DFT results

| formula | space group | case | theory | remark | result |
|---|---|---|---|---|---|
| beta-gallium oxide | C2/m | C-Zr pair (C_O–Zr_Ga), charge -1, on the Ga site with 6 O at 1.94 to 2.08 Å and the O site with 4 Ga at 1.87 to 2.08 Å, atom: Zr with 5 O at 2.02 to 2.30 Å and 1 C at 2.10 Å, part of the defect | r2SCAN | - | Bader charge of Zr (ground state) 2.52 e |
| Zr-for-W substitution in amorphous WSi2 | - | averaged over sites | r2SCAN | a learned potential made the glass | Bader charge of Zr 1.37 e; Bader volume of Zr 12.8 Å³; magnetic moment of Zr 0 μB; distance from Zr to its nearest atom 2.60 Å |
| m-zirconia | - | C-Ga pair (C_O–Ga_Zr), -3 charge state, on the oxygen site with 4 zirconium neighbors between 2.15 and 2.27 Å | r2SCAN | - | Bader charge of Zr (one atom 3.9 Å from the defect's centre) 2.66 e; Bader charge of O (one atom 5.0 Å from the defect's centre) -1.31 e |
| an extra Zr atom in amorphous Ta50N32O18 | - | relaxed from the largest voids, mean over sites | r2SCAN | a learned potential made the glass | Bader charge of Zr (at rest) 2.06 e; Bader volume of Zr (at rest) 12.5 Å³; magnetic moment of Zr (at rest) 0 μB; distance from Zr to its nearest atom (at rest) 2.10 Å |
| amorphous InGaZnO4 surface with OH at an areal density of 6.9 nm⁻² | - | Zr atom (in C4H12N2Zr; bonded to 2 N, and to 3 O of the surface) of the adsorbed product of the step O-H* + O-Zr(NMe2)3* → (O)2Zr(NMe2)2* + HNMe2 (earlier: Zr(NMe2)4 binds at O-H and loses NMe2 as HNMe2), θ = 0.86 nm⁻² | r2SCAN on r2SCAN+rVV10 geometries | one small patch, and a learned potential made the glass; the surface is metastable, as it has a lower form; the product may have lower forms | Bader charge of Zr (ground state) 2.50 e; Bader charge of Zr (with the core hole, counting its charge) 2.49 e; adsorbate's gain of Bader electrons with the core hole (which overstates the charge transfer) 0.60 |
| ScAl intermetallic | Pm-3m | Zr dopant on an Al site (Zr_Al) | r2SCAN | - | Bader charge of Zr 0.05 e; magnetic moment of Zr 0.75 μB; relaxation volume 14.3 Å³; shortest Zr-Sc distance 2.98 Å; shortest Zr-Al distance 3.23 Å |